First-principles data

At the linear response in r2SCAN level, LiBa2In7 in P-4m2 shows a total EPC strength of 0.49.
According to linear response in r2SCAN, Sc4NS3 in Cmmm (spin-orbit: if heavy) has a total EPC strength of 0.36.
According to linear response in r2SCAN, Sc3Mg2Zr in P4/mmm has a total EPC strength of 0.42.
According to linear response in r2SCAN, La2Al7 in P-3m1 has a total EPC strength of 0.39.
At the linear response in r2SCAN level, Sc4As3Se in Cmmm shows a total EPC strength of 0.18.
According to linear response in r2SCAN, La2PtGe in Amm2 has a total EPC strength of 0.31.
At the linear response in r2SCAN level, Sc5Ru3 in P63/mcm shows a total EPC strength of 0.60.
At the linear response in r2SCAN level, V5Al2C3 in R-3m shows a total EPC strength of 0.29.
According to linear response in r2SCAN, ScAg5 in C2/m (spin-orbit: if heavy) has a total EPC strength of 0.26.
At the linear response in PBEsol level, Pd2CuSi4 in R-3m shows a total EPC strength of 0.90.
At the linear response in PBEsol level, Sr2Ag5Al5 in Pmmm shows a total EPC strength of 0.40.
According to linear response in r2SCAN, Zr2Mo2C3 in C2/m (spin-orbit: if heavy) has a total EPC strength of 0.50.
According to linear response in r2SCAN, Zr2Zn2In in Cmmm has a total EPC strength of 0.35.
At the linear response in r2SCAN level, Er3Tl4 in R-3 shows a total EPC strength of 0.90.
According to linear response in r2SCAN, YThAs2 in R-3m has a total EPC strength of 0.25.
According to linear response in r2SCAN, Zr2BS MAX phase has a total EPC strength of 0.38.
According to linear response in PBEsol, TaGe in Pnma has a total EPC strength of 1.23.
According to linear response in r2SCAN, Zr8C3N4 in R-3m has a total EPC strength of 0.296.
At the linear response in r2SCAN level, vanadium aluminum carbide MAX phase shows a total EPC strength of 0.35.
According to linear response in PBEsol, CaMg4Ga2 in P42/mnm has a total EPC strength of 0.68.
According to linear response in r2SCAN, BaSrZn in P4/nmm has a total EPC strength of 0.38.
At the linear response in r2SCAN level, Zr2SnN in P63/mmc shows a total EPC strength of 0.529.
At the linear response in r2SCAN level, YMoN2 in Pnma shows a total EPC strength of 0.12.
According to linear response in r2SCAN, Er3CuAl3Si2 in P-62m has a total EPC strength of 0.39.
According to linear response in PBEsol, Nd3Rh3Si in C2/m has a total EPC strength of 0.48.
According to linear response in r2SCAN, ZrRu3C in Pm-3m has a total EPC strength of 0.19.
According to linear response in r2SCAN, Ti2SiN in P63/mmc has a total EPC strength of 0.28.
According to linear response in PBEsol, Ga4Se3S2 in C2/m has a total EPC strength of 0.50.
According to linear response in r2SCAN, CaRhAs2 in Pnma has a total EPC strength of 0.43.
According to linear response in r2SCAN, Sc5GeS5 in C2/m has a total EPC strength of 0.18.
According to linear response in r2SCAN, ScTi2N2 in C2/m (spin-orbit: if heavy) has a total EPC strength of 0.41.
At the linear response in r2SCAN level, CaAg10Zn2 in Fmmm shows a total EPC strength of 0.28.